DFT results

At the the study of adsorption in HSE06 (starting from r2SCAN's structures) level, a (0001)-oriented surface of Zr2GaC (zirconium gallium carbide) [P6_3/mmc, No. 194] shows an energy of hydrogen adsorption with the Heyd–Scuseria–Ernzerhof (HSE06) functional of -1.589 eV.
At the the study of a defect (r2SCAN, against HSE06's band edges) level, Ti on the Pb site in Pb2MgO5 (lead magnesium oxide) [Cmcm, No. 63] shows a defect formation energy (DFE) with EF at the center of the band gap, under defect-favoring growth conditions of 0.47 eV and an E_form (lowest-energy defect site, midgap EF, growth conditions favouring the defect) of 0.47 eV.
At the DFT-HSE06 level, ZnGeTeO6 [P312] shows a calculated smallest direct gap of 4.12 eV and a calculated E_gap with SO coupling of 3.97 eV.
At the DFT-r2SCAN level, the (114) surface of Sc3Ga2Ge3 [Cmcm] shows a surface energy σ of 0.95 J m-2.
According to DFT-r2SCAN, YGe3 [Pm-3m] has a formation energy per atom of -0.33 eV per atom.
According to r2SCANh, a neutral vacancy on the O sublattice in Ca5MnO6 (calcium manganese oxide) [C2/m, No. 12] (oxygen-rich environment) has a defect formation enthalpy ΔHf of 6.50 eV.
According to DFT-r2SCAN, the Mn-Fe-Al compound Mn4Fe3Al [Immm, No. 71] has a maximum atomic magnetic moment μ_max of 3.41 μB, a magnetization of 0.00 T and an absolute value of the spin polarization at EF of 0.00 %.
According to DFT-HSE06, a neutral vacancy on the O sublattice in delafossite AgGaO2 [R-3m, No. 166] (oxygen-rich environment) has a defect formation enthalpy ΔHf of 3.77 eV.